First-principles data

compound & space group & case & theory & result \\
\hline
Mo$_5$B$_2$Si T2 phase & - & - & r2SCAN & mean density of states in a window of roughly ±0.4 eV centred on E$_F$ 0.580 states/eV per atom \\
rock salt strontium sulfide & Fm-3m, cubic & - & SevenNet-l3i5+D3(BJ) (machine-learned potential) & isotropic aggregate V$_P$ 4.947 km s⁻¹; transverse elastic wave velocity in the polycrystal 2.773 km s⁻¹; Debye temperature from elastic wave velocities 306.8 K \\
IrCu & Pm-3m, cubic & - & SevenNet-l3i5 (machine-learned potential) & heat of formation 0.29 eV atom⁻¹ \\
CuGaSiO4 & Cc, no. 9 & (001)-plane biaxial strain: +1%, cell clamped out of plane & r2SCAN & energy relative to the unstrained structure 1.659 meV per atom; average of the two in-plane principal stresses (tension taken as positive) 2.294 GPa \\